1. the gas-phase reaction Ru(chd)(CO)2 + Si(CH3)(OSiH3)3 → Ru(Si(OSiH3)3)(CH3)(chd)(CO)2, second reactant: a molecular model of a methyl; surface modeled: a low-k organosilicate; chd: 1,3-cyclohexadiene: ωB97X-D3(BJ) entropy change from separated reactants to the transition state on the singlet potential energy surface at 298 K and 1 bar -217.3 J/(mol K), ZPE(TS) − ΣZPE(isolated reactants) for the singlet path 4.1 kJ/mol
2. InGaZnO4 in the amorphous phase, Ga atom (bonded to 4 O; 3.39 Å from the defect) at an O vacancy holding two H (charge 0; as two H on metals; the missing O was bonded to 3 In and 1 Zn; nearest metals In at 1.8 Å, Zn at 2.0 Å, In at 2.2 Å, In at 2.6 Å and Ga at 3.5 Å): DFT-r2SCAN (remark: such values missed their lab check; a learned potential made the glass; includes a lasting rearrangement of the glass) ⁷¹Ga quadrupole coupling C_Q (eQV_zz/h) 15.9 MHz, EFG tensor asymmetry 0.72
3. adsorbate-free Mo(110), surface Mo atom (bonded to 10 Mo, and to Hf of the adsorbate; 0.1 Å below the adsorbate-free surface's top heavy atom) beside intact adsorbed HfF4, coverage 0.89 × 10¹⁴ cm⁻²: r2SCAN on r2SCAN+rVV10 geometries Bader atomic charge q(Mo) in the electronic ground state -0.32 e, final-state Bader charge of Mo, including the core-hole charge -0.78 e
4. aqueous conversion of [CeCl2(OH)(H2O)5] (dodecahedral, doublet) to [CeCl2(OH)(H2O)3] (octahedral, doublet), atom balance closed with H2O(liq): r2SCAN-D4/SMD//B3LYP-D4 with no outer waters (remark: not checked against measurements; Ce's f orbital was held fixed, which can move it by several kJ/mol) ΔG°(25 °C) 7.9 kJ/mol
5. the gas-phase reaction PMe2(SiH3) → PMe2 + SiH3: PBE0-D3(BJ) BDE_298 277.7 kJ/mol, ΔS_rxn at 298 K and 1 bar 161 J/(mol K)
6. gas-phase dissociative electron attachment e⁻ + IrCp(PF3) → Ir(PF3) + Cp⁻: ωB97M-V//ωB97X-D3(BJ) (remark: not checked against measurements; a ground state's spin is unsure) reaction threshold energy from thermochemistry at 0 K 1.46 eV
7. zinc-blende GeSi in F-43m, cubic, iron on the silicon site (Fe_Si): DD-RSH-CAM (remark: less sure for a partly filled d or f shell; a charge may not be stable; this method missed its lab check) ε(1−/2−) − Ev 0.75 eV, Ec − ε(1−/2−) 0.26 eV
8. cyclo[CH(SiCl3)CHCHCHCH] adsorbate on the Ni-terminated δ-Ni2Si(100) facet (axes b < a < c): detailed balance with unit sticking on rev-vdW-DF2 (remark: this method missed its lab check on binding energies) log₁₀ of the desorption rate coefficient in s⁻¹ at 200 °C -4.0, log₁₀ of the desorption rate coefficient in s⁻¹ at 300 °C 0.0, log₁₀ of the desorption rate coefficient in s⁻¹ at 400 °C 2.7
9. freestanding (111)-oriented monoclinic HfO2 (P21/c) thin film with a thickness of 5 cation layers, 1 O replaced by 2 Cl apiece on each surface per 49 Å² cell: one-shot HSE06 on r2SCAN+rVV10 orbitals and geometries (remark: not checked against measurements; the k-mesh can miss a band edge) electron affinity E_vac − EC (bulk EC, avg. of both faces) 3.34 eV
10. the fcc Cu(111) / about 10 Å of melt-quenched TiN / fcc Cu(111) junction, the lowest in energy of 3 small samples, listed from the bottom up, close-packed rows parallel, the two leads aligned: RPBE (remark: the same calculation in r2SCAN missed its lab check; a learned potential made the glass) rigid W_sep at the weakest rigid cut 1.53 J/m^2, W_sep (relaxed) at the weakest rigid cut 1.01 J/m^2, unrelaxed Wad, lower Cu/TiN 1.53 J/m^2, rigid W_sep between the TiN and the upper Cu 1.67 J/m^2
11. gaseous TeMe(NHMe), name: methyl(methylamido)tellurium: PBE0-D3(BJ)//ωB97X-D3(BJ) (remark: not checked against measurements) VIE 7.90 eV, adiabatic IP 7.22 eV
12. Si(100)-(2×1), with one Cl on each dimer atom, etch step (*Ge)2SiCl2 + Cl(g) → (*Ge)SiCl3 + *Ge• (Cl• breaking the Si-Ge back bond, from the Si side; once the site has reacted with 1 Cl2; Ge in place of two of the site's Si neighbours), 1.18 nm² cell: transition-state theory on HSE06-D3(BJ)//r2SCAN+rVV10 with a CCSD(T) cluster correction (remark: this method missed its lab check on barriers; includes the strain of a crowded layer; semilocal DFT tends to lower or remove radicals' barriers; the path was followed in a higher electronic state; the saddle may be that of another motion) common logarithm of the elementary-step rate constant in s⁻¹ at 25 °C, referenced to the adsorbed state 11.0, common logarithm of the elementary-step rate constant in s⁻¹ at 250 °C, referenced to the adsorbed state 11.5
13. amorphous InGaO_x (In/Ga = 1/5), O atom (neighbours Ga at 1.80 Å (which has 3 O), Ga at 1.91 Å (5 O), In at 2.28 Å (6 O); 2.0 Å from the defect) at an O vacancy (charge +1; the missing O was bonded to 3 Ga; nearest metals Ga at 1.7 Å, Ga at 1.9 Å, Ga at 2.2 Å, Ga at 3.4 Å and Ga at 3.5 Å): DFT-r2SCAN (remark: not checked against measurements; a learned potential made the glass; this form is never the stable one in HSE06) ¹⁷O isotropic hyperfine coupling constant -39.6 MHz, ¹⁷O hyperfine principal value (smallest in magnitude) -25.9 MHz, intermediate-magnitude ¹⁷O A-tensor principal component -26.4 MHz, principal ¹⁷O HFCC (largest in magnitude) -66.5 MHz
14. gas-phase dissociation Ti(MeCp)Cl3 → Ti(MeCp)Cl2 + Cl: PBE0-D3(BJ)//ωB97X-D3(BJ) (remark: not checked against measurements) bond dissociation energy (BDE) at 0 K 3.59 eV
15. amorphous InGaO_x (In/Ga = 1/1), O atom (neighbours Ga at 1.84 Å (which has 4 O), In at 2.15 Å (5 O), In at 2.18 Å (6 O)), non-defective cell, melt-quench realization 3, spectrum broadened by 1 eV, photon energies calibrated using the experimental ZnO peak: r2SCAN with a full core hole (remark: such values missed their lab check; a learned potential made the glass) leading-edge position of the O K-edge XAS at σ_abs = 0.25 Mb 531.42 eV, spectral centroid Ec of the oxygen K-edge absorption in the range 528 to 548 eV 538.41 eV, E_peak (O K-edge XAS, peak 1 of 3) 532.8 eV, energy of the 2nd of 3 maxima in the oxygen K-edge X-ray absorption spectrum 536.2 eV, O K-edge absorption peak energy (3rd of 3 peaks) 541.6 eV
16. 4H-SiC, silicon vacancy neighboring boron on the carbon site (V_Si–B_C), 4H polytype, charge -3, on the Si site with 4 C at 1.88 to 1.89 Å and the C site with 4 Si at 1.88 to 1.90 Å, atom: B with 3 Si at 1.93 to 1.95 Å, part of the defect: DFT-r2SCAN ground-state q_Bader(B) -1.76 e
17. amorphous In-Ga-Zn oxide (In:Ga:Zn = 4:2:3), Zn atom (neighbours O at 1.85, 1.90 and 1.95 Å; nearest metal Zn at 3.03 Å; 2.69 Å from the defect) at an O vacancy (charge +2; the missing O was bonded to 2 In, 1 Ga and 1 Zn; nearest metals Ga at 2.1 Å, In at 2.4 Å, In at 2.5 Å, Zn at 2.7 Å and In at 3.0 Å): LAK on r2SCAN geometries (remark: such values missed their lab check; a learned potential made the glass) ⁶⁷Zn quadrupole coupling constant (C_Q) 55.2 MHz, EFG tensor asymmetry 0.35
18. bare Pt(111) substrate, ordered monolayer of the thiol C12H10S (R-SH → RS* + ½ H2, R = biphenyl-4-yl): BEEF-vdW on rev-vdW-DF2 geometries (remark: not checked against measurements; a small difference, which magnifies errors) reaction energy ΔEr per molecule inserted into the monolayer (from 3.75 to 4.28 molecules/nm², negative if downhill) -0.5 eV, reaction energy ΔEr per molecule inserted into the monolayer (from 4.28 to 5.00 molecules/nm², negative if downhill) 1.5 eV
19. amorphous Al2O3 with 7.2 OH/nm², reaction [C2H5O]* + Ru(EtCp)2 → EtCp* + [C2H5O]Ru(EtCp) (Ru(EtCp)2 = bis(ethylcyclopentadienyl)ruthenium) at a full inhibitor layer of ethanol (bound by EtOH + OH* → C2H5O* + H2O; 5.4 per nm²), 1.11 nm² supercell, gas pressure 10 Pa: transition-state theory on rev-vdW-DF2//r2SCAN+rVV10 (remark: not checked against measurements; from a constrained structure, not a true saddle; one patch of a glass that a learned potential made; the final products' energy is unknown; the slab has a lower form; with estimated vibrations) base-10 logarithm of the per-site net rate in s⁻¹ at 150 °C, assuming no competing reactions -53.2, base-10 logarithm of the per-site net rate in s⁻¹ at 250 °C, assuming no competing reactions -43.5, base-10 logarithm of the per-site net rate in s⁻¹ at 350 °C, assuming no competing reactions -36.9
20. Y-doped polar orthorhombic Hf0.5Zr0.5O2 (Pca2₁) with Y on 12.5% of cation sites and charge-compensating vacancies on 3.12% of O sites, fully relaxed, one Hf14Zr14Y4O62 special quasirandom structure (SQS), single-domain, x_1 along the long axis and x_3 along P, with P referenced to fluorite: DFT-r2SCAN (remark: not checked against measurements; functionals disagree widely) piezoelectric tensor component d33 -0.5 pm/V, thin-film piezoelectric coefficient d33,f along c, substrate-clamped -1.22 pm/V
21. yttrium–indium neutral-atom pair in isolation, sign convention: + for a positive In end, state: lowest found: scalar-relativistic r2SCAN dipole moment at R = 0.3 Å -1.30 D, dipole moment at R = 0.35 Å -2.61 D, dipole moment at R = 0.4 Å -1.88 D, dipole moment at R = 0.45 Å -0.85 D, dipole moment at R = 0.5 Å -2.47 D, dipole moment at R = 0.6 Å -4.49 D
22. hydrogen adatom on the (111) face of NiSi with both nickel and silicon in the terminating layer: rev-vdW-DF2 Bader charge on the adsorbate (net) -0.62 e, ΔΦ (after minus before adsorption) at one adsorbate per 1.16 nm² -0.01 eV, highest adsorbate normal-mode frequency (harmonic approximation) 2036 cm⁻¹
23. H2O2 adsorbed on bare Cu(111), coverage 1.14 per nm², reacted: split into 2 × OH (on Cu), 1 O-O bond opened: RPBE (remark: the same calculation in r2SCAN+rVV10 missed its lab check; other products may be lower) reactive chemisorption energy, gas-phase reference (negative = exothermic) -2.79 eV
24. the reaction Ti(CH3)Cl* → TiCl* + CH3* on Si-terminated C54-TiSi2(111): RPBE//rev-vdW-DF2 (remark: the top lies below the separated reactants or products) intrinsic activation energy of the surface step, from the adsorbed reactant -0.03 eV
25. glassy SiO2 of low density, one CO molecule, bottleneck geometry for a single cell: centre to nearest atom of the empty glass 2.76 Å, ring composition 8 Si and 8 O, shortest guest–glass separation C···O 2.85 Å: r2SCAN+rVV10 (remark: not checked against measurements; the glass is a bond-switching model) percolation barrier for permeation through the glass, measured from the free gas -0.14 eV, migration energy Em (deepest site to the peak of the lowest-barrier path across the glass) 0.19 eV, permeation-barrier zero-point correction ΔE_ZPE 0.03 eV
26. Al/Ru-terminated RuAl(110) with one Ru atom in the outermost plane replaced by P: BEEF-vdW on rescaled rev-vdW-DF2 geometries (remark: the same calculation in rev-vdW-DF2 missed its lab check on pure metals) reaction energy of P-for-Ru substitution by PH3 gas, with 3/2 H2(g) and solid Ru as by-products -0.73 eV, solute segregation energy (zero at the corresponding site 4.2 Å deep, negative where this site is more stable) -1.67 eV
27. gaseous TiF(NH2), name: amidofluorotitanium: B2GP-PLYP-D3(BJ)//ωB97X-D3(BJ) (remark: not checked against measurements) VIE 7.18 eV, adiabatic IP 7.02 eV
28. wurtzite AlN in P63mc, vacancy of N next to interstitial H, charge +2, C3v symmetry: RPBE at r2SCAN's lattice (remark: the H fills the vacancy) average H–Al bond length over 3 bonds to the defect H 2.016 angstrom
29. gas-phase reaction Zr(iBu)(OMe)3 → Zr(OMe)3 + iBu: ωB97M-V//PBE0-D3(BJ) (remark: not checked against measurements) BDE_298 284.5 kJ/mol, reaction Gibbs energy, ΔrG, at T = 298 K and p = 1 bar 227 kJ/mol, reaction Gibbs energy, ΔrG, at T = 500 K and p = 1 bar 184 kJ/mol, reaction Gibbs energy, ΔrG, at T = 700 K and p = 1 bar 142 kJ/mol
30. aluminum antimonide (AlSb) in F-43m, cubic, In_Al at the (111) intrinsic stacking fault, charge state 0: r2SCAN (VASP) (remark: not checked against measurements) E_seg at the site nearest the fault plane, negative for binding -0.018 eV
31. a free-standing (110) film of 6 cation layers cut from tetragonal (P42/nmc) ZrO2, indexed on a 3.6 × 3.6 × 5.2 Å cell, with 1 × (3 O replaced by 2 N) on each face per 26 Å² cell: one-shot HSE06 on r2SCAN+rVV10 orbitals and geometries (remark: not checked against measurements; it may have no barrier to the lower form; only metastable; the k-mesh can miss a band edge) surface ionization potential on the side where the vacuum level lies higher 7.35 eV, lower of the two faces' vacuum levels minus the valence band edge energy 5.63 eV, electron affinity (E_vac − EC), higher-E_vac face 4.06 eV, electron affinity (EA) on the lower-vacuum-level side 2.34 eV, calculated E_gap (counting any surface states) 3.29 eV
32. amorphous In-Ga-Zn-O (In:Ga:Zn = 3:1:2), nearest metal to an H on metal at an O vacancy holding two H (charge 0): HSE06 ΔSCF on r2SCAN geometries (remark: not checked against measurements; a learned potential made the glass; some sites include a lasting rearrangement of the glass) average In 3d chemical shift at 5 indium sites from the mean indium binding energy in the defect-free film 0.05 eV, In 3d BE shift vs. the defect-free film's In mean (lowest of 5 In sites) -0.20 eV, In 3d binding energy minus its mean over In atoms in the defect-free film, highest of 5 sites where the atom in question is In 0.22 eV, dispersion (1 s.d.) of indium 3d core-level shifts among the 5 such sites occupied by indium 0.18 eV